## Sc2MgRh4Al intermetallic [P4/mmm]
r2SCAN results
interband part of Im ε(ω) at a photon energy of 0.5 eV: 56
interband part of Im ε(ω) at a photon energy of 0.75 eV: 49
interband part of Im ε(ω) at a photon energy of 1 eV: 37
interband part of Im ε(ω) at a photon energy of 1.25 eV: 33
interband part of Im ε(ω) at a photon energy of 1.5 eV: 25
interband part of Im ε(ω) at a photon energy of 2 eV: 13

## HfVZn4 intermetallic [F-43m]
r2SCAN results
interband part of Im ε(ω) at a photon energy of 3 eV: 18
interband part of Im ε(ω) at a photon energy of 5 eV: 7.3

## hafnium niobium phosphide HfNbP [Pnma]
r2SCAN results
interband part of Im ε(ω) at a photon energy of 0.5 eV: 57
interband part of Im ε(ω) at a photon energy of 0.75 eV: 40
interband part of Im ε(ω) at a photon energy of 1 eV: 31
interband part of Im ε(ω) at a photon energy of 1.25 eV: 26
interband part of Im ε(ω) at a photon energy of 1.5 eV: 24
interband part of Im ε(ω) at a photon energy of 2 eV: 24

## RhIn5 intermetallic [Pmma]
r2SCAN results
interband part of Im ε(ω) at a photon energy of 3 eV: 15
interband part of Im ε(ω) at a photon energy of 5 eV: 4.6

## SrPtAsO6 [P312]
r2SCAN results
interband part of Im ε(ω) at a photon energy of 3 eV: 1.0
interband part of Im ε(ω) at a photon energy of 5 eV: 5.2

## calcium rhodium phosphide CaRh4P2 [P42/mnm]
r2SCAN results
interband part of Im ε(ω) at a photon energy of 3 eV: 10
interband part of Im ε(ω) at a photon energy of 5 eV: 5.8

## Ta4GeB2As [P-6m2]
r2SCAN results
interband part of Im ε(ω) at a photon energy of 3 eV: 13
interband part of Im ε(ω) at a photon energy of 5 eV: 14

## TmCo2B2C [I4/mmm]
r2SCAN results
interband part of Im ε(ω) at a photon energy of 3 eV: 11
interband part of Im ε(ω) at a photon energy of 5 eV: 5.7

## Zr2SiP3 [P-4m2]
r2SCAN results
interband part of Im ε(ω) at a photon energy of 0.5 eV: 24
interband part of Im ε(ω) at a photon energy of 0.75 eV: 19
interband part of Im ε(ω) at a photon energy of 1 eV: 22
interband part of Im ε(ω) at a photon energy of 1.25 eV: 18
interband part of Im ε(ω) at a photon energy of 1.5 eV: 15
interband part of Im ε(ω) at a photon energy of 2 eV: 17

## RhPt4Cu4 intermetallic [I4/mmm]
r2SCAN results
interband part of Im ε(ω) at a photon energy of 0.5 eV: 142
interband part of Im ε(ω) at a photon energy of 0.75 eV: 95
interband part of Im ε(ω) at a photon energy of 1 eV: 61
interband part of Im ε(ω) at a photon energy of 1.25 eV: 41
interband part of Im ε(ω) at a photon energy of 1.5 eV: 29
interband part of Im ε(ω) at a photon energy of 2 eV: 17

## strontium iridium germanide SrIrGe [P4/nmm]
r2SCAN+rVV10 results
interband part of Im ε(ω) at a photon energy of 0.5 eV: 13
interband part of Im ε(ω) at a photon energy of 0.75 eV: 11
interband part of Im ε(ω) at a photon energy of 1 eV: 14
interband part of Im ε(ω) at a photon energy of 1.25 eV: 12
interband part of Im ε(ω) at a photon energy of 1.5 eV: 13
interband part of Im ε(ω) at a photon energy of 2 eV: 15

## Pd12Cu3Ga intermetallic [P4/mmm]
r2SCAN results
interband part of Im ε(ω) at a photon energy of 3 eV: 9.6
interband part of Im ε(ω) at a photon energy of 5 eV: 6.2

## thorium nickel telluride Th2Ni2Te [C2/m]
r2SCAN results
interband part of Im ε(ω) at a photon energy of 0.5 eV: 45
interband part of Im ε(ω) at a photon energy of 0.75 eV: 44
interband part of Im ε(ω) at a photon energy of 1 eV: 29
interband part of Im ε(ω) at a photon energy of 1.25 eV: 18
interband part of Im ε(ω) at a photon energy of 1.5 eV: 13
interband part of Im ε(ω) at a photon energy of 2 eV: 13

## Mg2Ni2In intermetallic [Immm]
r2SCAN results
interband part of Im ε(ω) at a photon energy of 0.5 eV: 83
interband part of Im ε(ω) at a photon energy of 0.75 eV: 23
interband part of Im ε(ω) at a photon energy of 1 eV: 16
interband part of Im ε(ω) at a photon energy of 1.25 eV: 18
interband part of Im ε(ω) at a photon energy of 1.5 eV: 17
interband part of Im ε(ω) at a photon energy of 2 eV: 15

## BaZn2AlSi [Imm2]
r2SCAN results
interband part of Im ε(ω) at a photon energy of 3 eV: 19
interband part of Im ε(ω) at a photon energy of 5 eV: 6.7

## Mg3Ru2RhSn3 intermetallic [P-62m]
r2SCAN results
interband part of Im ε(ω) at a photon energy of 3 eV: 11
interband part of Im ε(ω) at a photon energy of 5 eV: 12

## zirconium cobalt phosphide ZrCoP [Pnma]
r2SCAN results
interband part of Im ε(ω) at a photon energy of 0.5 eV: 30
interband part of Im ε(ω) at a photon energy of 0.75 eV: 24
interband part of Im ε(ω) at a photon energy of 1 eV: 33
interband part of Im ε(ω) at a photon energy of 1.25 eV: 35
interband part of Im ε(ω) at a photon energy of 1.5 eV: 32
interband part of Im ε(ω) at a photon energy of 2 eV: 23

## SrMg2 intermetallic [Imma]
r2SCAN results
interband part of Im ε(ω) at a photon energy of 3 eV: 3.3
interband part of Im ε(ω) at a photon energy of 5 eV: 1.8

## CaYPd4In2 intermetallic [P-6m2]
r2SCAN results
interband part of Im ε(ω) at a photon energy of 3 eV: 7.6
interband part of Im ε(ω) at a photon energy of 5 eV: 5.3

## ScPd2Au8 intermetallic [C2/m]
r2SCAN results
interband part of Im ε(ω) at a photon energy of 0.5 eV: 94
interband part of Im ε(ω) at a photon energy of 0.75 eV: 49
interband part of Im ε(ω) at a photon energy of 1 eV: 30
interband part of Im ε(ω) at a photon energy of 1.25 eV: 28
interband part of Im ε(ω) at a photon energy of 1.5 eV: 26
interband part of Im ε(ω) at a photon energy of 2 eV: 20

## ScRuAl2 intermetallic [P21/m]
r2SCAN results
interband part of Im ε(ω) at a photon energy of 0.5 eV: 38
interband part of Im ε(ω) at a photon energy of 0.75 eV: 35
interband part of Im ε(ω) at a photon energy of 1 eV: 33
interband part of Im ε(ω) at a photon energy of 1.25 eV: 28
interband part of Im ε(ω) at a photon energy of 1.5 eV: 25
interband part of Im ε(ω) at a photon energy of 2 eV: 19

## lanthanum magnesium palladium silicide La2MgPd3Si4 [P-4m2]
r2SCAN results
interband part of Im ε(ω) at a photon energy of 0.5 eV: 55
interband part of Im ε(ω) at a photon energy of 0.75 eV: 25
interband part of Im ε(ω) at a photon energy of 1 eV: 23
interband part of Im ε(ω) at a photon energy of 1.25 eV: 18
interband part of Im ε(ω) at a photon energy of 1.5 eV: 16
interband part of Im ε(ω) at a photon energy of 2 eV: 16

## Ni2CuAl2 intermetallic [C2/c]
r2SCAN results
interband part of Im ε(ω) at a photon energy of 3 eV: 13
interband part of Im ε(ω) at a photon energy of 5 eV: 10

## AuCu3-type PuPt3
r2SCAN results
interband part of Im ε(ω) at a photon energy of 3 eV: 28
interband part of Im ε(ω) at a photon energy of 5 eV: 12

## Sc3Sn4 intermetallic [Cmcm]
r2SCAN results
interband part of Im ε(ω) at a photon energy of 0.5 eV: 42
interband part of Im ε(ω) at a photon energy of 0.75 eV: 37
interband part of Im ε(ω) at a photon energy of 1 eV: 40
interband part of Im ε(ω) at a photon energy of 1.25 eV: 35
interband part of Im ε(ω) at a photon energy of 1.5 eV: 27
interband part of Im ε(ω) at a photon energy of 2 eV: 19

## Cd2OSe [Cmc21]
r2SCAN results
interband part of Im ε(ω) at a photon energy of 3 eV: 2.6
interband part of Im ε(ω) at a photon energy of 5 eV: 5.6

## Mg2Hf4Zr [Cmmm]
r2SCAN results
interband part of Im ε(ω) at a photon energy of 3 eV: 12
interband part of Im ε(ω) at a photon energy of 5 eV: 6.8

## La2Rh2Sb [P4/mbm]
r2SCAN results
interband part of Im ε(ω) at a photon energy of 3 eV: 15
interband part of Im ε(ω) at a photon energy of 5 eV: 9.1

## lanthanum rhodium palladium germanide La3Rh2Pd2Ge4 [Immm]
r2SCAN results
interband part of Im ε(ω) at a photon energy of 3 eV: 12
interband part of Im ε(ω) at a photon energy of 5 eV: 8.0

## CuInSn intermetallic [F-43m]
r2SCAN results
interband part of Im ε(ω) at a photon energy of 0.5 eV: 11
interband part of Im ε(ω) at a photon energy of 0.75 eV: 13
interband part of Im ε(ω) at a photon energy of 1 eV: 11
interband part of Im ε(ω) at a photon energy of 1.25 eV: 23
interband part of Im ε(ω) at a photon energy of 1.5 eV: 44
interband part of Im ε(ω) at a photon energy of 2 eV: 34

## scandium telluride ScTe3 [P21/m]
r2SCAN+rVV10 results
interband part of Im ε(ω) at a photon energy of 3 eV: 13
interband part of Im ε(ω) at a photon energy of 5 eV: 6.2

## strontium yttrium telluride SrYTe2 [R-3m]
r2SCAN+rVV10 results
interband part of Im ε(ω) at a photon energy of 3 eV: 2.7
interband part of Im ε(ω) at a photon energy of 5 eV: 8.3